Calculated properties

PBEsol gives K4AlTaCl12 (potassium aluminum tantalum chloride) in R-3m (biaxially strained by +1.6% in the (10-10) plane) (remark: doubtful) a conduction-band effective mass of 1.67 m_e. r2SCAN gives Ge2Si in I-4m2 (biaxially strained by +1% in the (110) plane) a conduction-band effective mass of 0.26 m_e.